- Bi2Sb2Se3Te3 (space group C2/m), sheet, 2 layers: r²SCAN+D4 ionization energy 5.11 eV